Calculated properties

When Ba$_4$RhGa$_3$ [Pmm2] is calculated with r²SCAN, the wavelength (dip in reflectance) is 480 nm and the reflectance (dip in reflectance) is 46 %.
When TaCrP [P4/nmm] is calculated with r²SCAN, the wavelength (dip in reflectance) is 630 nm and the reflectance (dip in reflectance) is 55 %.
We ran r²SCAN on CaLaMg$_4$Ir$_2$ [Amm2] and found that its wavelength (dip in reflectance) is 560 nm and its reflectance (dip in reflectance) is 49 %.
We ran r²SCAN on TaCuGa [I4/mmm] and found that its wavelength (dip in reflectance) is 460 nm and its reflectance (dip in reflectance) is 45 %.
When ScAgGa [C2/m] is calculated with r²SCAN, the wavelength (dip in reflectance) is 440 nm and the reflectance (dip in reflectance) is 40 %.
We ran r²SCAN on NaCeIrH$_6$ [F$\bar{4}$3m] and found that its wavelength (dip in reflectance) is 410 nm and its reflectance (dip in reflectance) is 4 %.
We ran r²SCAN on TiIrPdCu [F-43m] and found that its wavelength (dip in reflectance) is 580 nm and its reflectance (dip in reflectance) is 49 %.
We ran r2SCAN+rVV10 on CaPtBi [F$\bar{4}$3m] and found that its wavelength (dip in reflectance) is 610 nm and its reflectance (dip in reflectance) is 26 %.
We ran r²SCAN on FeCuGe [P4/nmm] and found that its wavelength (dip in reflectance) is 550 nm and its reflectance (dip in reflectance) is 50 %.
When HfRhPtZn [F$\bar{4}$3m] is calculated with r²SCAN, the wavelength (dip in reflectance) is 530 nm and the reflectance (dip in reflectance) is 33 %.
When La$_3$SnSb$_2$ [Immm] is calculated with r2SCAN+rVV10, the wavelength (dip in reflectance) is 540 nm and the reflectance (dip in reflectance) is 32 %.
When ScPd$_2$Sn$_2$ [Pmmn] is calculated with r²SCAN, the wavelength (dip in reflectance) is 410 nm and the reflectance (dip in reflectance) is 43 %.
We ran r²SCAN on Sc$_6$Pd$_5$Ag [Immm] and found that its wavelength (dip in reflectance) is 460 nm and its reflectance (dip in reflectance) is 22 %.
When Ba$_2$RuPtGa$_6$ [R$\bar{3}$m] is calculated with r²SCAN, the wavelength (dip in reflectance) is 570 nm and the reflectance (dip in reflectance) is 48 %.
We ran r²SCAN on Fe$_5$Rh [Cmmm] and found that its wavelength (dip in reflectance) is 430 nm and its reflectance (dip in reflectance) is 51 %.
When Y4Se3S2 [C2/m] is calculated with r2SCAN+rVV10, the wavelength (dip in reflectance) is 600 nm and the reflectance (dip in reflectance) is 4 %.
When GdB$_2$C$_2$ [P4/mbm] is calculated with r²SCAN, the wavelength (dip in reflectance) is 500 nm and the reflectance (dip in reflectance) is 21 %.
When Sc$_4$AuGeC [Cmcm] is calculated with r²SCAN, the wavelength (dip in reflectance) is 740 nm and the reflectance (dip in reflectance) is 43 %.
When ScAg$_2$Zn$_2$ [Cm] is calculated with r²SCAN, the wavelength (dip in reflectance) is 450 nm and the reflectance (dip in reflectance) is 42 %.
We ran r²SCAN on Sc$_4$SiCBi [Cmcm] and found that its wavelength (dip in reflectance) is 480 nm and its reflectance (dip in reflectance) is 40 %.
When Ba$_3$Fe$_2$GaO$_9$ [P$\bar{3}$m1] is calculated with r2SCAN+U, the wavelength (dip in reflectance) is 520 nm and the reflectance (dip in reflectance) is 19 %.
We ran r²SCAN on Cu$_2$TaGe [P4/mmm] and found that its wavelength (dip in reflectance) is 740 nm and its reflectance (dip in reflectance) is 43 %.
We ran r2SCAN+rVV10 on PdVSe$_5$ [Cmcm] and found that its wavelength (dip in reflectance) is 500 nm and its reflectance (dip in reflectance) is 45 %.
We ran r2SCAN+rVV10 on La4IrS3 [Cmmm] and found that its wavelength (dip in reflectance) is 580 nm and its reflectance (dip in reflectance) is 18 %.
We ran r2SCAN+rVV10 on Bi2Ta3Se6 [P63/mcm] and found that its wavelength (dip in reflectance) is 480 nm and its reflectance (dip in reflectance) is 34 %.
When Cr3Mn5 [Cmmm] is calculated with r²SCAN, the wavelength (dip in reflectance) is 600 nm and the reflectance (dip in reflectance) is 29 %.
We ran r²SCAN on AuIn$_2$Ga [R3m] and found that its wavelength (dip in reflectance) is 480 nm and its reflectance (dip in reflectance) is 72 %.
When VAlAsO [P4/nmm] is calculated with r²SCAN, the wavelength (dip in reflectance) is 410 nm and the reflectance (dip in reflectance) is 40 %.
When Ce$_2$UOs$_3$ [R$\bar{3}$m] is calculated with r²SCAN, the wavelength (dip in reflectance) is 650 nm and the reflectance (dip in reflectance) is 55 %.
We ran r²SCAN on MgNi$_2$Sn$_4$ [R$\bar{3}$m] and found that its wavelength (dip in reflectance) is 670 nm and its reflectance (dip in reflectance) is 50 %.
When Sr3Ag2Sn [Cmmm] is calculated with r²SCAN, the wavelength (dip in reflectance) is 460 nm and the reflectance (dip in reflectance) is 43 %.
We ran r²SCAN on SrMg$_2$InSn$_2$ [P$\bar{3}$m1] and found that its wavelength (dip in reflectance) is 410 nm and its reflectance (dip in reflectance) is 63 %.